Calculated properties

crystal, space group, system, theory, remark, electron affinity [eV]
GaVO4, No. 63, "(110) slab, 4.6 Å thick film", HSE06 hybrid DFT, -, 5.5
Cd3Zn2S5, No. 44, "(100) slab, 5.9 Å thick film", HSE06 hybrid DFT, -, 3.6
InGaTe3, No. 9, "(010) slab, 12.8 Å thick film", SCAN+rVV10, -, 4.3
MnSn4Te5, No. 79, "(110) slab, 20.7 Å thick film", DFT (PBEsol), not the ground state, 3.9